Calculated properties

When a neutral Mn interstitial in CsLiMnTe2 (I-4m2) (45-atom cell, from the pure elements) is calculated with HSE (remark: not the ground state; doubtful: it includes the strain energy of another functional's geometry), the defect formation energy is 2.40 eV.
We ran SevenNet-0 (machine-learned potential) on neutral tantalum on the rhodium site (next to 4 Rh, 4 Ta and 4 Ti) in Ti2TaRh3 intermetallic (P4/mmm, #123) (24-atom simulation cell, with respect to the elemental phases) and found that its defect formation energy is 1.18 eV.
When neutral scandium on the thallium site in sodium scandium thallium chloride (Na2ScTlCl6) (R3, #146) (40-atom simulation cell, with respect to the elemental phases) is calculated with r²SCAN, the defect formation energy is 0.27 eV.
When a neutral interstitial oxygen atom in CaMg14Zr intermetallic (P4/mmm, #123) (32-atom simulation cell, with respect to the elemental phases) is calculated with r2SCAN+rVV10 (remark: doubtful: it includes the strain energy of another functional's geometry), the defect formation energy is -4.78 eV.